Calculated properties

## Y3IrNi2Al3 (P-62m), (10-10) surface, 18.1 Å film
DFT-r2SCAN results
average nearest-neighbor distance: 2.670 angstrom
film thickness (nucleus to nucleus): 16.98 angstrom
closest atom–atom distance: 2.527 angstrom

## monoclinic Sr5AgO6 (C2/m, No. 12)
DFT-PBEsol results
softest optical mode frequency at q = 0 (negative if unstable): -33.39 1/cm

## Ag2GaGeTe4 (I-4), neutral Ga vacancy, 32-atom cell
DFT-r2SCAN results
average DOS within approximately ±0.4 eV of the Fermi level: 0.276 states/eV per atom

## rhombohedral CsMgH3 (R-3m, No. 166), substitutional O impurity at the H site (site 1 of 2), doped with 11.1% oxygen
DD-r2SCANH results
calculated max. energy gap near E_F: 3.059 eV
calculated energy gap between occupied and unoccupied states: 1.236 eV
total spin moment m_s of the cell: 1 μB
maximum site-projected spin moment: 0.694 μB

## tetragonal Nb2Mn2Ni2AlGa (P-4m2, No. 115)
DFT-PBEsol results
average DOS within approximately ±0.4 eV of the Fermi level: 0.854 states/eV per atom
ΔH_mix relative to NbMnNiAl (F-43m) and NbMnNiGa (F-43m): -0.098 meV atom⁻¹

## monoclinic Sc4GeO8(100) slab (C2/m, No. 12), 10.1 Å thin film
DFT-r2SCAN results
electron affinity χ: 4.19 eV

## tetragonal Ti6IrCo (I4/mmm, No. 139)
DFT-PBEsol results
softest optical mode frequency at q = 0 (negative if unstable): 136.5 1/cm

## Ga7AlP7As (Cm), neutral P vacancy (site 5 of 7), 32-atom cell
DFT-HSE06 results
remark: doubtful
total spin moment m_s of the cell: 0.000 μB
maximum site-projected spin moment: 0.000 μB

## monoclinic CdZn7S7Se (Pm, No. 6), neutral Cd interstitial, 32-atom simulation cell, with respect to the elemental phases
DFT-PBEsol results
energy of formation: 3.27 eV

## tetragonal CdHgS2 (P-4m2, No. 115)
r2SCAN+rVV10+SOC results
remark: doubtful: it includes the strain energy of another functional's geometry
formation energy from the elements: -0.55 eV per atom

## NaN3 (R-3m), neutral Na interstitial, 32-atom cell
DFT (LDA) results
remark: doubtful
total spin moment m_s of the cell: 0.063 μB
maximum site-projected spin moment: 0.007 μB

## orthorhombic ZrSnS4 (Pmn2_1, No. 31), 2D slab, 1-layer-thick film
r2SCAN+rVV10 results
formation energy from the elements: -1.09 eV per atom

## monoclinic CsSnFBr2(010) slab (P2_1/m, No. 11), 8.7 Å thin film
vdW-DF3-opt1 results
remark: doubtful: the cells may differ in a second way, such as a distortion that only some of them made, so their differences needn't come from the stated change
calculated bandgap: 3.16 eV

## trigonal Y2Pt4InAl(10-10) slab (P-3m1, No. 164), 11.5 Å thin film
DFT-r2SCAN results
WF: 3.71 eV

## Ta2W2Ru (I4/mmm), neutral W vacancy, 25-atom cell, from the pure elements
rMS-RPBEl results
remark: doubtful: it includes the strain energy of another functional's geometry
energy of formation: 3.35 eV

## monoclinic Yb2OS2(010) slab (P2_1/c, No. 14), 13.4 Å thin film
r2SCAN+D4 results
remark: doubtful: it includes the strain energy of another functional's geometry
specific surface energy: 1.40 J/m^2